clean Rh(111), C atom (bonded to H and 2 C, and to Rh of the surface; C-C 1.44 to 1.46 Å, C-surface Rh 2.20 Å) of intact adsorbed Ru(EtCp)2, adsorption density 1.01 nm⁻²
functional: RPBE ΔSCF on r2SCAN+rVV10 geometries
remark: its lab check passed, but had no case like this; partly dissociated, with a bond stretched by over 18%
C 1s BE (vs. EF, one-point calibration to experiment): 284.03 eV

aluminum adatom on a (100)-oriented, Al-terminated surface of CsCl-structure ScAl, lowest-energy termination, no surface reconstruction
functional: r2SCAN
remark: not checked against measurements
effective formation energy (stoichiometric bulk reference, 300 °C): 1.13 eV

Mo single atom on free-standing 1L 1H-MoS2 with an opposite-face S divacancy at minimum separation, at 2% biaxial tensile strain, adsorption site, 79-atom periodic sheet
functional: HSE06+rVV10 on r2SCAN+rVV10 geometries
E_HOMO − E_vac (atom side): -5.81 eV
LUMO energy relative to the vacuum level on the atom's side: -4.68 eV

gaseous ZrCl2(NEt2), name: dichloro(diethylamido)zirconium
functional: r2SCAN-D4//ωB97X-D3(BJ)
remark: not checked against measurements
ionisation energy (vertical): 6.77 eV
adiabatic IP (cation undergoes rearrangement): 6.45 eV
EA_v: 0.52 eV
adiabatic electron affinity: 0.61 eV
anion VDE: 0.66 eV

Nb at the Σ9 (221)[1-10] symmetric tilt grain boundary in bcc Mo, substituting for Mo 2.7 Å from the boundary plane, one solute atom per 0.89 nm²
functional: r2SCAN
remark: this method missed its lab check
E_seg vs. substitutional solute in bulk Mo (E_seg < 0: segregation favored): 0.00 eV

wurtzite GaN doped with Si (12.5% of cation sites), charge-compensated by cation vacancies (4.17% of cation sites), unstressed, disorder represented by a single Ga40Si6N48 quasirandom cell
functional: r2SCAN+rVV10
density (ρ): 5.717 g/cc
effective polar phonon frequency perpendicular to the c axis: 563 cm⁻¹
effective frequency of polar phonons polarized along c: 538 cm⁻¹

4-layer stack of H-MoTe2 in AbA CaC AcA CbC stacking, stacking listed bottom to top, anions in uppercase
functional: HSE06 on r2SCAN+rVV10 geometries
remark: not checked against measurements
layer 1 character of the conduction-band minimum (bottom layer = 1): 10 %
layer 2 character of the conduction-band minimum (bottom layer = 1): 40 %
layer 3 character of the conduction-band minimum (bottom layer = 1): 40 %
layer 4 character of the conduction-band minimum (bottom layer = 1): 10 %

tetragonal (P42/nmc) HfO2 with Ca on 6.25% of the cation sites and compensating vacancies on 3.12% of the O sites, clamped to the polar phase's (001) plane at +2% biaxial strain, in its own lowest orientation, one quasi-random Hf30Ca2O62 cell
functional: LDA
remark: not checked against measurements; the tetragonal cell is distorted, and is tetragonal only on average
pseudocubic lattice parameter, shortest axis: 4.973 Å
second-longest pseudocubic lattice parameter: 5.080 Å
pseudocubic long-axis length: 5.294 Å